First-principles data

| compound | space group | method | bulk modulus in the Reuss approximation at room temperature from the r2SCAN meta-GGA [GPa] |
|---|---|---|---|
| hexagonal cadmium titanium nitride (CdTi3N2) | No. 194 | r2SCAN, Reuss's bound at 300 K | 157.5 |
| LaTi4Se8 | R-3m | r2SCAN, Reuss's bound at 300 K | 41.9 |